First-principles data

With HSE06 hybrid DFT, we obtain for Ti on Zr's site in HfZrO4 (P21) (an ordered alloy) (remark: this method missed its lab check on levels) a ZPL position for hole capture by a center of charge -1 of 3.67 eV, a relaxation energy for hole capture in charge state -1 of 1.10 eV, an average vibrational quantum for hole capture by a center of charge -1 of 70 meV, a lower-bound Huang-Rhys factor for capture of a hole by the defect with charge -1 of 15.7, a classical activation energy for non-radiative capture of a hole by the defect with charge -1 of 1.49 eV and a peak photon energy emitted if hole capture by the -1 charge state is radiative of 2.57 eV.